PBEsol gives Zn<sub>3</sub>TeS<sub>2</sub> (I2<sub>1</sub>2<sub>1</sub>2<sub>1</sub>, #24) (+3% equibiaxial strain in (001), other strain components zero) (remark: doubtful) a static dielectric constant ε<sub>0</sub> of 19.8.

PBEsol predicts that ZnMgSb<sub>2</sub>O<sub>7</sub> (C2, #5) has a static dielectric constant ε<sub>0</sub> of 10.8.

PBEsol gives wolframite-type scandium tantalate (P2/c, #13) (-3% strain along [010], no Poisson relaxation) a static dielectric constant ε<sub>0</sub> of 23.4.

r²SCAN predicts that KAlO<sub>2</sub> (potassium aluminate) (C2, #5) has a static dielectric constant ε<sub>0</sub> of 6.6.

PBEsol gives ordered BaSi<sub>0.25</sub>Ge<sub>0.75</sub>O<sub>3</sub> (P1, #1) a static dielectric constant ε<sub>0</sub> of 12.1.

r²SCAN predicts that CsHO (Cmc2<sub>1</sub>, #36) has a static dielectric constant ε<sub>0</sub> of 11.7.

r²SCAN predicts that Zn<sub>2</sub>MgBeS<sub>4</sub> (P-42m, #111) (ε<sub>biax</sub> = -0.5% in the (100) plane) has a static dielectric constant ε<sub>0</sub> of 7.8.

PBEsol gives Ag<sub>2</sub>BaSiSe<sub>2</sub>S<sub>2</sub> (Fmm2, #42) (remark: doubtful) a static dielectric constant ε<sub>0</sub> of 11.8.

PBEsol predicts that scheelite-type zirconium germanate (ε<sub>biax</sub> = +3% in the (001) plane) has a static dielectric constant ε<sub>0</sub> of 20.2.

r²SCAN predicts that RbKH2I4 (I222) has a static dielectric constant ε<sub>0</sub> of 9.5.

PBEsol gives K2PbSTe (P21/m) (+1.2% shear strain between [100] and [010]) a static dielectric constant ε<sub>0</sub> of 10.1.

PBEsol predicts that Al<sub>2</sub>GeTe (I-42d, #122) (under +2.25% shear between [100] and [001]) (remark: doubtful) has a static dielectric constant ε<sub>0</sub> of 14.2.

PBEsol gives BeMgSi<sub>2</sub>P<sub>4</sub> (I-4, #82) (remark: doubtful) a static dielectric constant ε<sub>0</sub> of 11.4.

r²SCAN predicts that ordered K<sub>0.5</sub>Rb<sub>0.5</sub>HF<sub>2</sub> (I422, #97) (2 GPa) has a static dielectric constant ε<sub>0</sub> of 5.9.

PBEsol predicts that As<sub>2</sub>SO<sub>6</sub> (C2/c, #15) has a static dielectric constant ε<sub>0</sub> of 10.7.

PBEsol gives delafossite silver aluminate (R-3m, #166) a static dielectric constant ε<sub>0</sub> of 10.8.

PBEsol gives ordered Rb<sub>3</sub>Au<sub>2</sub>Br<sub>0.5</sub>Cl<sub>0.5</sub> (I4/mmm, #139) (remark: doubtful) a static dielectric constant ε<sub>0</sub> of 9.0.

r²SCAN predicts that AlInZnS<sub>4</sub> (I-4, #82) (ε<sub>biax</sub> = -3% in the (100) plane) has a static dielectric constant ε<sub>0</sub> of 8.3.

r²SCAN predicts that TiAg<sub>2</sub>BeSe<sub>4</sub> (I-4, #82) (1 GPa) has a static dielectric constant ε<sub>0</sub> of 11.9.

PBEsol predicts that LaBaNO (R3m, #160) (remark: doubtful) has a static dielectric constant ε<sub>0</sub> of 80.7.

SG4 gives CsRbLi2S2 (P4mm) a static dielectric constant ε<sub>0</sub> of 8.8.

PBEsol predicts that ordered In<sub>1.5</sub>Ga<sub>0.5</sub>S<sub>2</sub>Te (P1, #1) (remark: doubtful) has a static dielectric constant ε<sub>0</sub> of 13.1.

PBEsol predicts that K2Lu4TaNbO12 (Cm) has a static dielectric constant ε<sub>0</sub> of 17.2.

PBEsol predicts that AgInGa4S4Se4 (P-42m) (remark: doubtful) has a static dielectric constant ε<sub>0</sub> of 11.4.

r²SCAN gives Zn<sub>4</sub>Cd<sub>2</sub>Se<sub>4</sub>STe (P1, #1) a static dielectric constant ε<sub>0</sub> of 9.7.

PBEsol gives beta-silicon nitride (under +3.38% shear between [0001] and [1-100]) a static dielectric constant ε<sub>0</sub> of 8.3. Experimentally, unstrained Si3N4 (P63/m) has a static permittivity of 7.9 (ceramic, hot-pressed, at 10 GHz).

r²SCAN predicts that ordered MgSn<sub>0.75</sub>Ge<sub>0.25</sub>N<sub>2</sub> (P1, #1) has a static dielectric constant ε<sub>0</sub> of 9.4.

PBEsol predicts that ordered BaGa<sub>2</sub>Se<sub>0.5</sub>S<sub>1.5</sub>Te<sub>2</sub> (Pm, #6) (remark: doubtful) has a static dielectric constant ε<sub>0</sub> of 12.0.

r²SCAN predicts that BaZrO3 (I4/mcm) has a static dielectric constant ε<sub>0</sub> of 52.8. Experiment gives BaZrO3 (Pm-3m) a static permittivity of 40 (ceramic, at 7 GHz).

r²SCAN+D3(BJ)-ATM predicts that BAl<sub>2</sub>N<sub>3</sub> (Imm2, #44) has a static dielectric constant ε<sub>0</sub> of 11.1.

r²SCAN predicts that CaCsP (P4/nmm, #129) (ε<sub>biax</sub> = +1% in the (001) plane) has a static dielectric constant ε<sub>0</sub> of 11.9.

N12 predicts that BaHBr<sub>2</sub> (P2/m, #10) has a static dielectric constant ε<sub>0</sub> of 9.5.